Calculated properties

* germanium, N_Ge defect, μ_tot(q = +1) = 0 μB, μ_tot(q = 0) = 1 μB: DFT-r2SCAN (remark: such values missed their lab check) Franck–Condon energy EFC in final charge state +1, from the ground-state geometry of initial charge state 0 0.03 eV, SHR in charge state +1, from the geometry of charge state 0 1.3, effective phonon frequency ħΩ for charge state +1 in the +1/0 configuration coordinate diagram 19 meV, Franck–Condon energy EFC in final charge state 0, from the ground-state geometry of initial charge state +1 0.02 eV, SHR in charge state 0, from the geometry of charge state +1 1.3, effective phonon frequency ħΩ for charge state 0 in the +1/0 configuration coordinate diagram 19 meV
* In-Ga-Zn oxide (amorphous, 2:2:1 metal atomic ratio), O atom (of a hydroxyl; neighbours Ga at 1.96 Å (which has 5 O), In at 2.37 Å (5 O), In at 2.40 Å (6 O); H at 0.976 Å; 0.98 Å from the defect) at interstitial H (charge +1; as a hydroxyl; nearest metals Ga at 2.4 Å, In at 2.6 Å, In at 2.7 Å, In at 3.0 Å and Ga at 3.3 Å): DFT-r2SCAN (remark: not checked against measurements; a learned potential made the glass; includes a lasting rearrangement of the glass; without the cell's charged background, about 0.2 eV higher per unit of positive charge; with the core hole its sign may differ) initial-state O 1s core-level shift (CLS) from the mean O binding energy in the defect-free film 1.25 eV, O 1s binding energy shift in the initial-state approximation, relative to the same atom without the defect 1.43 eV